DFT results

Compound, Symmetry, Case, Theory, Remark, Result
asymmetric 48.9° grain boundary (1 -4 0)/(-10 -2 7) (Σ51) in bcc W, -, -, PBEsol + Landauer transport, the same calculation in r2SCAN missed its lab check, specific resistance 1.53 fΩ m²; mean electron reflection probability (incident from the (1 -4 0) grain) 59.5 %; mean electron reflection probability (incident from the (-10 -2 7) grain) 57.8 %; Landauer conductance per area 0.3836 ×10¹⁵ S/m²
diamond-cubic Ge, Fd-3m, "Sn on Ge's site next to interstitial H, net spin 1 μB at charge 0 and 0 μB at charge -1", HISS, one charge is never the lowest (negative U), mass-weighted displacement ΔQ between the charge states (0/-1) 2.43 amu^½ Å; largest displacement of an atom between the charge states (0/-1) 0.16 Å
polar o-phase (Pca21) Hf0.5Zr0.5O2 (111) film with 5 layers of metal ions and vacuum on both sides, -, "polar c axis, layer-by-layer Hf/Zr ordering, coverage of 4 H2O on each face with 1 H⁺ relocated from the positive to the negative face, both per 45 Å²", one-shot HSE06 on r2SCAN+rVV10 orbitals and geometries, not checked against measurements; some molecules are loosely bound and turn easily; sensitive to the arrangement of H, "change in ionisation energy from the bare film (from the bulk band edge, mean of both faces) -1.73 eV"
amorphous In-Ga-Zn-O (In:Ga:Zn = 4:2:3), -, "Zn atom (bonded to 4 O; 3.28 Å from the defect) at interstitial H (charge -1; as H on metal; nearest metals In at 1.8 Å, In at 2.0 Å, Ga at 2.8 Å, Zn at 3.3 Å and Zn at 3.4 Å)", r2SCAN meta-GGA, such values missed their lab check; a learned potential made the glass; usually not the lowest form at this charge; includes a lasting rearrangement of the glass, quadrupole coupling C_Q of ⁶⁷Zn 27.2 MHz; field-gradient asymmetry η 0.64